## N2NaRe in P63/mmc, No. 194
r²SCAN results
ΔE_f: -0.5 eV atom⁻¹